breakdown of CC(O)CHC(O)O already adsorbed on rhodium (100) into OC(O)CHCO* and adsorbed C by rev-vdW-DF2 (remark: this method missed its lab check) → activation energy from the adsorbed reactant 0.91 eV
ZnF2 (110), ligand transfer F* + GaCl3 → Cl* + GaFCl2, which hands Cl to a top Zn atom (originally bonded to 5 F), 1.65 nm² surface cell by r²SCAN+rVV10 (remark: not checked against measurements) → energy of the most strongly bound state found relative to the separated reactants -2.45 eV, ΔE from the most strongly bound state found to the isolated products 2.55 eV
amorphous In-Zn oxide (In:Zn = 1:1), O atom (neighbours Zn at 1.93 Å (which has 4 O), In at 2.03 Å (4 O), Zn at 2.05 Å (5 O), Zn at 2.08 Å (4 O); 2.42 Å from the defect) at an O vacancy (charge +2; the missing O was bonded to 2 In and 2 Zn; nearest metals In at 2.4 Å, In at 2.7 Å, Zn at 2.7 Å, Zn at 2.7 Å and Zn at 2.7 Å), 1 eV broadening, energy scale calibrated to ZnO's measured peak by r²SCAN with a full core hole (remark: such values missed their lab check; a learned potential made the glass) → O K-edge absorption onset at a cross section of 0.25 Mb 531.18 eV, centroid energy of the O K-edge absorption spectrum between 528 and 548 eV 538.52 eV, O K-edge XAS peak position (1st of 2 peaks) 536.1 eV, photon energy of O K-edge absorption peak 2 of 2 540.9 eV
reaction H2O2* → 2 OH* on Ir(111) precovered with 1.9 (MeCp) per nm², surface cell area 1.61 nm² by rev-vdW-DF2 (remark: not checked against measurements) → ΔEr (each adsorbed species calculated separately) -2.52 eV
regular lanthanum-oxygen bond near the interface of amorphous La2O3 on amorphous HfO2, 0.9 Å into the amorphous HfO2 from interface 1, total charge 0, reaction: La-O + H2 → La-H + H-O by HISS (remark: one path at one site in one model; the H2 is bound to the site; not checked against measurements) → energy of the reaction-path starting point relative to the neutral site and H2 at infinite separation 1.26 eV, apparent reaction barrier measured from the isolated neutral site and gaseous H2 1.73 eV, FS energy referenced to the separated reactants, neutral site and gas-phase H2 1.31 eV
AlH2Cl + SiH4 → AlH3 + SiH3Cl (gas-phase ligand exchange) by PW6B95-D3(BJ)//ωB97X-D3(BJ) (remark: not checked against measurements; the saddle lies below the separated products) → singlet TS enthalpy relative to isolated reactants (T = 298 K) 68.6 kJ mol⁻¹
h-BN (P63/mmc), C on N's site next to C on N's site, at the measured lattice, charge +1, spin 1/2, about C2v symmetry, nucleus: N with 3 B at 1.42 to 1.46 Å, 2.56 Å from the atom with the most spin by HSE06 → isotropic part of the nitrogen-14 hyperfine tensor 4.54 MHz, axial part b of the ¹⁴N hyperfine interaction (A∥ = a_iso + 2b) 6.68 MHz, ¹⁴N quadrupole coupling constant e²qQ/h 1.10 MHz, asymmetry parameter η 0.76, net unpaired spin inside the atomic Voronoi polyhedron 0.124 electrons, s contribution to the site's PAW-sphere spin magnetisation 0.003 electrons
amorphous In-Ga oxide (In:Ga = 1:2), O atom (bonded to 1 In and 2 Ga; to 1 In and 3 Ga without the defect; 1.88 Å from the defect) at an O vacancy (charge +2; the missing O was bonded to 1 In and 2 Ga; nearest metals Ga at 2.0 Å, Ga at 2.3 Å, In at 2.5 Å, Ga at 2.9 Å and Ga at 3.1 Å) by LAK on r²SCAN geometries (remark: such values missed their lab check; a learned potential made the glass) → ¹⁷O NMR quadrupolar coupling parameter C_Q 5.01 MHz